DFT results

According to r2SCAN+rVV10, monoclinic La$_{4}$GeAsS$_{2}$ [P2/m] has an interband contribution to ε$_{2}$ at 3 eV of 7.5 and an interband contribution to ε$_{2}$ at 5 eV of 6.9.
At the DFT (r2SCAN) level, monoclinic CoNi$_{2}$As$_{4}$ [C2/m] shows an interband contribution to ε$_{2}$ at 0.5 eV of 42, an interband contribution to ε$_{2}$ at 0.75 eV of 52, an interband contribution to ε$_{2}$ at 1 eV of 39, an interband contribution to ε$_{2}$ at 1.25 eV of 33, an interband contribution to ε$_{2}$ at 1.5 eV of 32 and an interband contribution to ε$_{2}$ at 2 eV of 22.
According to DFT (r2SCAN), Ba3Pt2In9 [Immm] has an interband contribution to ε$_{2}$ at 3 eV of 12 and an interband contribution to ε$_{2}$ at 5 eV of 5.3.
According to DFT (r2SCAN), orthorhombic Sr$_{2}$Ni$_{2}$GeN [Immm] has an interband contribution to ε$_{2}$ at 3 eV of 5.3 and an interband contribution to ε$_{2}$ at 5 eV of 4.3.
According to DFT (r2SCAN), hexagonal Ca$_{3}$Ga$_{4}$Ge$_{2}$ [P$\bar{6}$2m] has an interband contribution to ε$_{2}$ at 0.5 eV of 32, an interband contribution to ε$_{2}$ at 0.75 eV of 24, an interband contribution to ε$_{2}$ at 1 eV of 25, an interband contribution to ε$_{2}$ at 1.25 eV of 28, an interband contribution to ε$_{2}$ at 1.5 eV of 37 and an interband contribution to ε$_{2}$ at 2 eV of 33.
At the DFT (r2SCAN) level, tetragonal Sc$_{3}$TiAl$_{4}$ [P4/mmm] shows an interband contribution to ε$_{2}$ at 0.5 eV of 18, an interband contribution to ε$_{2}$ at 0.75 eV of 20, an interband contribution to ε$_{2}$ at 1 eV of 25, an interband contribution to ε$_{2}$ at 1.25 eV of 27, an interband contribution to ε$_{2}$ at 1.5 eV of 32 and an interband contribution to ε$_{2}$ at 2 eV of 27.
According to DFT (r2SCAN), rhombohedral Rb$_{2}$TaPo$_{3}$O$_{12}$ [R$\bar{3}$m] has an interband contribution to ε$_{2}$ at 0.5 eV of 0.38, an interband contribution to ε$_{2}$ at 0.75 eV of 2.8, an interband contribution to ε$_{2}$ at 1 eV of 4.0, an interband contribution to ε$_{2}$ at 1.25 eV of 1.8, an interband contribution to ε$_{2}$ at 1.5 eV of 2.1 and an interband contribution to ε$_{2}$ at 2 eV of 2.6.
At the DFT (r2SCAN) level, orthorhombic YRhZn [Pnma] shows an interband contribution to ε$_{2}$ at 3 eV of 15 and an interband contribution to ε$_{2}$ at 5 eV of 5.4.
At the r2SCAN+rVV10 level, orthorhombic AgBiSbS$_{4}$ [Imma] shows an interband contribution to ε$_{2}$ at 3 eV of 10 and an interband contribution to ε$_{2}$ at 5 eV of 11.
At the r2SCAN+rVV10 level, tetragonal BaAuSe$_{2}$ [P4mm] shows an interband contribution to ε$_{2}$ at 0.5 eV of 0.37, an interband contribution to ε$_{2}$ at 0.75 eV of 3.3, an interband contribution to ε$_{2}$ at 1 eV of 4.5, an interband contribution to ε$_{2}$ at 1.25 eV of 5.0, an interband contribution to ε$_{2}$ at 1.5 eV of 4.9 and an interband contribution to ε$_{2}$ at 2 eV of 6.8.
At the DFT (r2SCAN) level, CaPtAu [Imma] shows an interband contribution to ε$_{2}$ at 3 eV of 9.2 and an interband contribution to ε$_{2}$ at 5 eV of 4.6.
At the DFT (r2SCAN) level, cubic Yb$_{4}$Rh$_{7}$Sb$_{6}$ [Im$\bar{3}$m] shows an interband contribution to ε$_{2}$ at 3 eV of 10 and an interband contribution to ε$_{2}$ at 5 eV of 7.3.
According to DFT (r2SCAN), tetragonal MgNiSi [P4/nmm] has an interband contribution to ε$_{2}$ at 3 eV of 9.4 and an interband contribution to ε$_{2}$ at 5 eV of 7.0.
According to DFT (r2SCAN), rhombohedral Ni$_{4}$Be$_{3}$Si [R$\bar{3}$m] has an interband contribution to ε$_{2}$ at 0.5 eV of 72, an interband contribution to ε$_{2}$ at 0.75 eV of 29, an interband contribution to ε$_{2}$ at 1 eV of 15, an interband contribution to ε$_{2}$ at 1.25 eV of 12, an interband contribution to ε$_{2}$ at 1.5 eV of 10 and an interband contribution to ε$_{2}$ at 2 eV of 11.
According to DFT (r2SCAN), Au8Sn3 [C2/m] has an interband contribution to ε$_{2}$ at 0.5 eV of 106, an interband contribution to ε$_{2}$ at 0.75 eV of 74, an interband contribution to ε$_{2}$ at 1 eV of 50, an interband contribution to ε$_{2}$ at 1.25 eV of 38, an interband contribution to ε$_{2}$ at 1.5 eV of 30 and an interband contribution to ε$_{2}$ at 2 eV of 19.
At the DFT (r2SCAN) level, orthorhombic Mg$_{3}$RhAu [Cmcm] shows an interband contribution to ε$_{2}$ at 3 eV of 12 and an interband contribution to ε$_{2}$ at 5 eV of 3.6.
At the r2SCAN+rVV10 level, orthorhombic Ba$_{3}$PdP$_{4}$ [Immm] shows an interband contribution to ε$_{2}$ at 0.5 eV of 8.9, an interband contribution to ε$_{2}$ at 0.75 eV of 4.2, an interband contribution to ε$_{2}$ at 1 eV of 5.1, an interband contribution to ε$_{2}$ at 1.25 eV of 13, an interband contribution to ε$_{2}$ at 1.5 eV of 13 and an interband contribution to ε$_{2}$ at 2 eV of 5.5.
At the r2SCAN+rVV10 level, monoclinic Y$_{6}$Sn$_{2}$TeSe$_{3}$ [C2/m] shows an interband contribution to ε$_{2}$ at 3 eV of 8.0 and an interband contribution to ε$_{2}$ at 5 eV of 7.7.
According to r2SCAN+U, RaLa2Mn2O7 [I4/mmm] has an interband contribution to ε$_{2}$ at 3 eV of 1.2 and an interband contribution to ε$_{2}$ at 5 eV of 1.9.
At the DFT (r2SCAN) level, SrIrO3 [R-3c] shows an interband contribution to ε$_{2}$ at 3 eV of 5.1 and an interband contribution to ε$_{2}$ at 5 eV of 2.7.
At the DFT (r2SCAN) level, orthorhombic SrPdSn$_{2}$ [Cmcm] shows an interband contribution to ε$_{2}$ at 3 eV of 9.5 and an interband contribution to ε$_{2}$ at 5 eV of 5.9.
According to DFT (r2SCAN), hexagonal V$_{2}$MoB$_{6}$ [P6/mmm] has an interband contribution to ε$_{2}$ at 0.5 eV of 47, an interband contribution to ε$_{2}$ at 0.75 eV of 40, an interband contribution to ε$_{2}$ at 1 eV of 65, an interband contribution to ε$_{2}$ at 1.25 eV of 52, an interband contribution to ε$_{2}$ at 1.5 eV of 36 and an interband contribution to ε$_{2}$ at 2 eV of 14.
At the DFT (r2SCAN) level, ErFe2Si2 [I4/mmm, tetragonal] shows an interband contribution to ε$_{2}$ at 0.5 eV of 40, an interband contribution to ε$_{2}$ at 0.75 eV of 32, an interband contribution to ε$_{2}$ at 1 eV of 26, an interband contribution to ε$_{2}$ at 1.25 eV of 22, an interband contribution to ε$_{2}$ at 1.5 eV of 20 and an interband contribution to ε$_{2}$ at 2 eV of 15.
At the DFT (r2SCAN) level, hexagonal CaNbGe$_{3}$ [P6$_{3}$/mmc] shows an interband contribution to ε$_{2}$ at 0.5 eV of 24, an interband contribution to ε$_{2}$ at 0.75 eV of 32, an interband contribution to ε$_{2}$ at 1 eV of 25, an interband contribution to ε$_{2}$ at 1.25 eV of 19, an interband contribution to ε$_{2}$ at 1.5 eV of 25 and an interband contribution to ε$_{2}$ at 2 eV of 20.